First-principles data

Crystal  Space group  Case  Functional  Remark  Result
hydroxylated m-HfO2(-111) with terminal and bridging OH coverages of 2.3 and 2.3 nm⁻²  -  Cl atom (in Cl2P; bonded to P, and to Hf of the surface) of reacted PCl3 (split into Cl2P (on Hf and O) and Cl (on Hf)), coverage 0.76 per nm²  HSE06 ΔSCF on r2SCAN+rVV10 geometries  not checked against measurements; other products may be lower  Cl 2p3/2 binding energy minus that of Cl bonded to P in gaseous PCl3 -2.14 eV
amorphous In-Ga-Zn-O (In:Ga:Zn = 4:1:1)  -  O atom (bonded to 3 In and 1 Zn; 2.71 Å from the defect) at an O vacancy (charge 0; the missing O was bonded to 3 In and 2 Zn; nearest metals In at 1.5 Å, In at 2.3 Å, In at 2.4 Å, Zn at 2.4 Å and Zn at 2.5 Å)  LAK on r2SCAN geometries  such values missed their lab check; a learned potential made the glass  ¹⁷O NMR quadrupolar coupling parameter C_Q -1.91 MHz
zircon-type ZrSiO4  -  H_i–Y_Zr complex, charge -1, spin 1/2, about C1 symmetry, nucleus: H with 1 O at 0.98 Å and 1 Zr at 2.55 Å, part of the defect, 2.55 Å from the atom with the most spin  HSE06  this charge is never the stable one  A_iso(¹H) 6.77 MHz; ¹H anisotropic hyperfine constant b (A∥ = a + 2b) 4.67 MHz; integrated spin magnetization in the atom's Voronoi volume 0.019 electrons; s contribution to the site's PAW-sphere spin magnetisation 0.001 electrons; p-orbital spin population in the atom's PAW sphere 0.001 electrons
h-BN-like ZnS with 41.7% Mg substitution on the cation sublattice, layers constrained to be planar  -  stress-free, one quasi-random Zn28Mg20S48 cell  r2SCAN  not checked against measurements  lattice parameter a 4.092 angstrom; c-axis lattice constant 5.589 angstrom
binding of the C7H5N2⁻ anion to [Co(H2O)6]²⁺ yielding [Co(C7H6N2)(OH)(H2O)3]⁺ + 2 H2O in water  -  ligand, in any protonation state: benzimidazole  r2SCAN-D4/SMD//B3LYP-D4 with no outer waters  the same calculation in ωB97M-V/SMD missed its lab check; the method's mean absolute error on like measurements is 10.1 log units  log10 of the stability constant at 25 °C 10.7
reactant complex of the gas-phase oxidative addition NbHCp2 + HCl → NbH2Cp2Cl  -  triplet  ωB97X-D3(BJ)  -  scissile Cl–H bond distance 1.33 angstrom; Mayer bond order of the reaction's scissile Cl–H bond 0.83; niobium–chlorine distance for the bond that the reaction forms 3.80 angstrom; Mayer bond order (MBO) of the Nb–Cl bond created during the reaction 0.09; niobium–hydrogen distance for the bond that the reaction forms 2.65 angstrom; Mayer bond order (MBO) of the Nb–H bond created during the reaction 0.08
bare Cu(111)  -  C atom (bonded to H and 2 C) of intact adsorbed 2,2,6,6-tetramethyl-3,5-heptanedione (enol), coverage 0.67 per nm²  r2SCAN ΔSCF on r2SCAN+rVV10 geometries  its lab check passed, but had no case like this  C 1s core-level binding energy (CLBE, Fermi-level reference, aligned to one measured peak) 284.33 eV
beta-Ga2O3  C2/m  Ir on Ga's site, octahedral Ga site, neutral, averaged over directions  HSE06 (partly with r2SCAN force constants) + T-matrix and Boltzmann transport  the same calculation in r2SCAN missed its lab check  defect concentration n_d that lowers κ_L by 10% at room temperature 1.2e+20 per cm³
gaseous W(CH3)2Cl3  -  -  ωB97M-V//ωB97X-D3(BJ)  -  GS spin multiplicity 2
amorphous SiO2 with 4.1 OH/nm²  -  band of the symmetric Si-C stretch of CH3 bonded to Si (mixed with the symmetric Si-O stretch of O bonded to two Si; motion of the slab's own bonds; one mode per cell) at the reacting site after the step O-H* + SiMe3(OEt) → O-SiMe3* + EtOH, 1.5 nm² cell  rev-vdW-DF2  not checked against measurements; one small patch, and a learned potential made the glass; the product may have lower forms; less sure, as it couples to atoms that were held  surface-normal component of the infrared intensity per cell 5.8 km/mol
bare (10-10)-oriented GaN surface  -  ordered monolayer of the phosphonic acid C6H2F5O3P (R-PO(OH)2 → RPO3H* + H*, R = pentafluorophenyl, H* on a surface anion), 3.04 molecules per nm², 1 per cell  rev-vdW-DF2  not checked against measurements; protons moved, so the layer isn't quite the equation's product  monolayer formation energy per molecule from the uncoated substrate and the vapor (negative values favorable) -5.54 eV; ΔE_rxn per unit area (vs uncoated surface + gas, negative if exothermic) -16.9 eV/nm²
amorphous In-Ga-Zn-O (In:Ga:Zn = 3:1:1)  -  O atom (bonded to 3 In; 3.29 Å from the defect) at an O vacancy holding one H (charge +1; as H on metal; the missing O was bonded to 1 In and 2 Ga; nearest metals Ga at 1.9 Å, Ga at 2.2 Å, In at 2.8 Å, In at 3.4 Å and In at 3.5 Å)  HSE06 on r2SCAN geometries  such values missed their lab check; a learned potential made the glass  ¹⁷O NMR quadrupolar coupling parameter C_Q 4.98 MHz
bare (100)-oriented MgO surface  -  ordered monolayer of the amine C18H39N (R-NH2 → RNH2*, R = octadecyl), 3.25 molecules per nm², 2 per cell  optB88-vdW on rev-vdW-DF2 geometries  not checked against measurements  monolayer formation energy per molecule from the uncoated substrate and the vapor (negative values favorable) -2.76 eV
amorphous In2O3  -  In atom (bonded to 6 O; 3.09 Å from the defect) at interstitial H (charge -1; as a hydroxyl; nearest metals In at 2.3 Å, In at 2.7 Å, In at 2.7 Å, In at 2.8 Å and In at 3.1 Å)  LAK on r2SCAN geometries  such values missed their lab check, which had only other elements; a learned potential made the glass; it may ionize in a larger cell; metals trap two of the electrons, and in HSE06 such forms are almost never as stable as charge +1; includes a lasting rearrangement of the glass  C_Q(¹¹⁵In) -317 MHz
*Ru(CO)4 → *Ru(CO)3 + *CO on Ru(0001) (CO precoverage 7.9 nm⁻²)  -  1.02 nm² cell  optB88-vdW//rev-vdW-DF2  the same calculation in rev-vdW-DF2 missed its lab check on clean surfaces' barriers; only an estimate, as no saddle converged; the clean surface's value is doubtful  transition-state energy relative to that on the clean surface, both referenced to the gas phase 0.86 eV
a-La2Si2O7  -  reaction La-O + H2 → La-H + H-O of one molecule with one La-O bond, at one 2.36 Å bond picked for a low transition state and for a low product, with the attacked La bonded to 7 O, and the leaving O to 3 La at angles of 109° and 110° to the bond, at the transition state  r2SCAN+rVV10  a learned potential made the glass; the attacked bond doesn't fully break  Bader effective charge of the La being attacked 2.18 e; leaving O Bader charge -1.29 e; Bader charge of the molecule's attacking hydrogen -0.45 e; transferred-H Bader charge 0.35 e